Calculated properties

a (100)-oriented tetragonal MnCaSi surface (No. 129) (7.9 Å film) was studied in PBE, where its mean distance to the nearest neighbour equals 2.546 Å, its distance between the film's outermost nuclei equals 6.311 Å and its shortest distance between two atoms equals 2.288 Å. Within PBE+D3(BJ), a 2D form of monoclinic TaHfSe4 (No. 10) (2 layers) is found to have a mean distance to the nearest neighbour of 2.616 Å, a height between the outermost atoms of 9.392 Å and a mean spacing of the layers of 6.101 Å.